Simulation summary

Within r2SCAN+rVV10, PH3 on GaN(0001) covered by Cl at three-quarters of a monolayer, counted per top Ga atom (coverage 0.95 per nm², intact) (remark: the slab has an unscreened polarization field; at best metastable, as a reacted form is lower in r2SCAN+rVV10; a bond of the surface opens) is found to have a deformation energy of the surface of 1.31 eV, a distortion energy of the adsorbate, E_dist,ads of 0.24 eV, an interaction energy between the deformed adsorbate and the deformed surface of -2.06 eV, a non-local dispersion part of the adsorption energy of -0.22 eV, a ΔZPVE upon adsorption of 0.17 eV and a maximum harmonic frequency of the adsorbate of 2540 1/cm.

solid C8H20Sb2 (SMILES C[CH2][Sb]([CH2]C)[Sb]([CH2]C)[CH2]C) (molecular crystal, space group P21/c, 4 formula units per primitive cell) was studied in rev-vdW-DF2 (remark: the crystal's bond lengths may be wrong, to judge by measurements; the crystal's structure is less sure, from a coarse mesh), where its ρ equals 2.025 g cm⁻³ and its lattice parameter along the unique axis equals 15.921 Å.